First-principles data

Q: What does r²SCAN+rVV10 give for the band of the bend of OH bonded to Si (mixed with the Si-O stretch of OH bonded to Si; motion of the slab's own bonds; the higher in wavenumber of 2 such; one mode per cell) at the reacting site after the step O-H* + HfCl4 → O-HfCl3* + HCl on SiO₂ (amorphous, surface OH: 4.1 nm⁻²) (1.5 nm² cell) (remark: such values missed their lab check in r2SCAN+rVV10; one small patch, and a learned potential made the glass; the product may have lower forms)?
A: The ω_harm is 986 cm⁻¹.